First-principles data

When WGeSi (C2/m) is calculated with GGA-PBE (remark: doubtful: it includes the strain energy of another functional's geometry), the heat of formation is -0.1 eV per atom.
When theophrastite (H₂NiO₂) is calculated with rev-vdW-DF2, the a-axis length is 3.143 angstrom and the c-axis length is 4.445 angstrom. As measured, H2NiO2 (P-3m1) has a = 3.123, c = 4.604 Å (CdI2 type).